| formula | space group | case | theory | remark | result |
|---|---|---|---|---|---|
| RbLaSe2 | R-3m | (11-20) surface, 13.2 Å film | DFT-PBEsol | - | ionization energy 4.30 eV |
| Be1 Mg2 S1 Se1 Te1 | Cm | - | r2SCAN+D4 | doubtful | hole mass (harmonic mean over directions) 0.582 m_e |
| (110)-oriented strontium metavanadate surface | C2/m | 13.4 Å film | SCAN+rVV10 | doubtful: it includes the strain energy of another functional's geometry | surface energy 0.71 J/m² |
| In5 Te6 | C2/m | - | DFT-PBEsol | - | density of states within about 0.4 eV of the Fermi level 0.267 states/eV per atom |
| Co3 Mo2 Ni1 Si6 | Pm | - | DFT-PBEsol | - | formation energy -0.43 eV per atom |
| Pt5 Rh1 Ta6 | Immm | - | DFT-PBEsol | without LO-TO splitting | highest zone-center phonon 208 cm⁻¹ |
| brownmillerite C2A | - | - | DFT-r2SCAN | - | volume 11.3 Å³ per atom |
| Al3 Fe2 Ru1 | P4/mmm | neutral Fe_Ru center, 24-atom cell, from the pure elements | SevenNet-l3i5 (machine-learned potential) | doubtful: it relaxed to a cell whose proportions differ from the given one's by over 8% | formation energy 0.67 eV |
| Fe3 Ni1 | Fm-3m | - | GAM | - | theoretical band gap 0.00 eV |
| (010)-oriented Ag1 La2 Si1 surface | P2_1/m | 4.4 Å film | DFT-HSE06 | doubtful: it includes the strain energy of another functional's geometry | surface energy 0.81 J/m² |
| Ca1 Ga4 O7 | C2/c | Be_Ga center (site 2 of 2), 1 in 8 | WC | - | net spin moment of the cell 1 μB; largest spin moment on one atom 0.117 μB |
| As2 B4 P1 Sb1 | Cm | - | PBEsol+D3(BJ) | doubtful: it includes the strain energy of another functional's geometry | formation energy 0.02 eV per atom |
| Mn1 Mo1 V2 | P4/mmm | - | DFT-r2SCAN | - | density of states within about 0.4 eV of the Fermi level 0.583 states/eV per atom |
| Se1 V3 | Pm-3n | - | DFT-HSE06 | - | volume 12.7 Å³ per atom |
| (11-20)-oriented Al2 N4 Sc1 Y1 surface | R3m | 7.8 Å film | r2SCAN+SOC | - | ionization energy 3.64 eV |
| Mg2 Rh3 W1 | P4/mmm | neutral O_i center, 24-atom cell | optPBE-vdW | - | density of states within about 0.4 eV of the Fermi level 0.619 states/eV per atom |